According to DD-r2SCANH, Sc3CuO6 (space group P-1) has a calculated bandgap energy of 2.37 eV.